DFT results

Crystal  Space group  System  Method  Result
TaFeNiAl  I-4m2  -  HSE06  theoretical band gap Eg 0.00 eV
tetragonal Rb2ZnGeS4  I-42m  -  PBEsol  ΘD (elastic) 235.2 K
orthorhombic Ti3Zn2Cd  Cmmm  -  HSE06  electronic DOS in a window of about ±0.4 eV centered on the Fermi energy 0.438 states/eV per atom; spin polarization around the Fermi energy 15.15 %; maximum local spin moment 1.006 μ_B
cubic VIr3  Pm-3m  -  PBEsol+DMFT  long-time d-shell moment in the paramagnet (maximum over sites) 0.143 μ_B; maximum short-time (τ = 0) d-shell moment 1.816 μ_B; mass enhancement m*/m 1.092
phase III KNO3  -  biaxially strained by -0.5% in the (10-10) plane  PBEsol  theoretical band gap Eg 2.97 eV
orthorhombic FrPdS2  Cmcm  -  HSE06  electronic DOS in a window of about ±0.2 eV centered on the Fermi energy 0.632 states/eV per atom
Pb2GeSSe5  P3m1  -  r2SCAN-L  electronic DOS in a window of about ±0.2 eV centered on the Fermi energy 0.520 states/eV per atom
monoclinic Mg2Nb2O7  C2/m  -  HISS+SOC  average electron effective mass 2.02 m_e